At the r2SCAN+rVV10 level, TiBr4/(2×2)-O/Ru(0001) with a quarter monolayer of hcp-site O (intact molecule, surface coverage 0.99 nm^-2) (remark: partly dissociated, with a bond stretched by over 18%; at best metastable, as a reacted form is lower in r2SCAN+rVV10; a bond of the surface opens) shows a closest bonding distance of adsorbate Ti to surface Ru of 2.63 Å, a closest bonding distance of adsorbate Br to surface Ru of 2.56 Å, a closest bonding distance of adsorbate Ti to surface O of 1.82 Å and a largest Br-Ti bond length change, adsorbed minus free molecule of 0.535 Å.